formula, space group, case, method, remark, result
Cs4Na3LiSe4, I-42m, -, DFT-r2SCAN, -, volume 33 Å³ per atom
CuHg2InTe4, Cm, (010) plane strained biaxially by +3.6%, PBEsol+D3(BJ), -, computed band gap 0.0 eV
ordered Si0.125Ge0.875, P-4m2, "-3% [110] uniaxial strain, lateral dimensions fixed", DFT-PBEsol, without LO-TO splitting, top optical phonon 397 cm⁻¹
LiGaSSe, I212121, -, r²SCAN+SOC, -, hole mass (harmonic mean over directions) 0.559 m_e